Simulation summary

r2SCAN + T-matrix and Boltzmann transport run on zinc-blende AlP in F-43m, Sb on P's site, neutral, 1e20 defects/cm³, 300 K, relaxation-time approximation (remark: this method missed its lab check) finished: frequency below which phonons carry 50% of the heat = 3.8 THz, phonon mean free path Λ corresponding to a normalized cumulative thermal conductivity of 50% = 83 nm
r2SCAN on r2SCAN+rVV10 geometries run on free-standing (001) slab of polar orthorhombic (Pca21) Hf0.5Zr0.5O2 with 3 cation layers, [001] polar axis, Hf and Zr on alternating atomic planes, adsorption of 2 H2O per face plus transfer of 1 H⁺ from the positive to the negative face in each 26 Å² cell (remark: not checked against measurements; sensitive to the arrangement of H) finished: E_vac(P+ face) − E_vac(P− face) = 0.45 eV
PBEsol ΔSCF on r2SCAN+rVV10 geometries run on pristine β-Si3N4(0001), C atom (bonded to 3 H and Si; one of 3 alike) of intact adsorbed SiMe3(NMe2), areal coverage of 0.67 per square nanometer (remark: not checked against measurements; the surface is metastable, as it has a lower form; at best metastable, as a reacted form is lower) finished: ΔBE(C 1s) vs. C bonded to 3 H and 1 Si in Me3SiNMe2(g) = 0.46 eV
r2SCAN meta-GGA run on amorphous phase of In-Ga-Zn-O with 5:1:3 cation stoichiometry, In atom (bonded to 6 O; 2.71 Å from the defect) at interstitial H (charge +1; as a hydroxyl; nearest metals In at 2.5 Å, In at 2.6 Å, In at 2.7 Å, In at 2.7 Å and In at 3.0 Å) (remark: such values missed their lab check, which had only other elements; a learned potential made the glass) finished: ¹¹⁵In quadrupolar coupling constant C_Q = -270 MHz, quadrupolar asymmetry = 0.35
r2SCAN-D4/SMD//B3LYP-D4 with no outer waters run on the aqueous conversion of [Ru(C2H5O7P2)(H2O)4] (octahedral, doublet, ligand bound by 2 phosphoryl O, protonated at alcohol O and phosphoryl O) to [Ru(C2H6O7P2)(OH)(H2O)3] (octahedral, doublet, ligand bound by 2 phosphoryl O, protonated at alcohol O and phosphoryl O ×2), balanced by liquid water; ligand, in any protonation state: 1-hydroxyethane-1,1-diphosphonate (remark: not checked against measurements) finished: ΔG° at 25 °C = 5.3 kJ/mol
CCSD(T)//ωB97X-D3(BJ) run on gas-phase EI fragmentation pathway CFClBr + e⁻ → CFCl + Br⁺ + 2e⁻ (remark: not checked against measurements) finished: thermodynamic threshold (T = 0 K) = 13.44 eV
r2SCAN on r2SCAN+rVV10 geometries run on hydroxylated monoclinic ZrO2(-111), with 2.3 terminal OH, 2.3 bridging OH and 2.3 H2O per nm² finished: electronic contribution to the out-of-plane dielectric constant at a thin slab's midplane = 4.8
ωB97X-D3(BJ) run on pre-reaction complex of the gas-phase reaction MoO2Br2 + Si(CH3)(OSiH3)3 → MoO2(CH3)Br + SiBr(OSiH3)3, singlet; second reactant: a molecular model of a methyl; surface modeled: a low-k organosilicate finished: r_Mo–Br (bond cleaved in the reaction) = 2.43 angstrom, Mayer bond order for the molybdenum–bromine bond that undergoes cleavage in the reaction = 1.01, r_Si–C (bond cleaved in the reaction) = 1.84 angstrom, Mayer bond order for the silicon–carbon bond that undergoes cleavage in the reaction = 1.26, molybdenum–carbon distance for the bond that the reaction forms = 4.04 angstrom, Mo-C Mayer bond order (bond formed by the reaction) = 0.00
HSE06 on r2SCAN+rVV10 geometries run on Sr-substituted m-phase HfO2 (P21/c) with a Sr cation fraction of 3.12% and a compensating O-vacancy fraction of 1.56%, fully relaxed, single Hf31SrO63 SQS (remark: not checked against measurements) finished: energy difference from the polar Pca2_1 phase, E − E(Pca2_1) = -57.0 meV per formula unit
r2SCAN meta-GGA run on HfO2 in Pca21, Au on Hf's site (remark: the spin is unsure) finished: unpaired-electron count n_unp at a net charge of +1 = 0.0, unpaired-electron count n_unp at a net charge of 0 = 1, unpaired-electron count n_unp at a net charge of -1 = 0.0, unpaired-electron count n_unp at a net charge of -2 = 1, unpaired-electron count n_unp at a net charge of -3 = 0.0, local magnetic moment on the Au atom in charge state 0, within its PAW sphere = 0.32 Bohr magnetons
r2SCAN meta-GGA run on zinc-blende Si0.5Ge0.5, Ta substituting for Si (Ta_Si), alloy with ordered site occupancy, spin-only moment 1 μ_B at charge state 0, 2 μ_B at charge state -1 (remark: such energies were too low in their lab check) finished: photon energy of vertical emission on electron capture at charge 0, if radiative = 0.34 eV, E_abs for electron photoemission to the conduction band from q = -1 (vertical) = 0.40 eV, vertical luminescence energy for valence-band hole capture, initial defect charge -1 = 0.38 eV, vertical optical transition energy for hole ionization at q = 0 = 0.43 eV
rev-vdW-DF2 run on Al(CH3CH(CH2)CH3)F2 adsorbed at the Al/Ir-terminated (110) face of IrAl finished: shortest interfacial Al–Ir bond, adsorbate Al to surface Ir = 2.48 angstrom, minimum Al(ads)-Al(surf) bond distance = 2.86 angstrom, shortest interfacial F–Al bond, adsorbate F to surface Al = 1.90 angstrom, d(Al–C) in the adsorbate = 1.96 angstrom, maximum C–C bond distance in the adsorbate = 1.54 angstrom, d(Al–F) in the adsorbate = 1.83 angstrom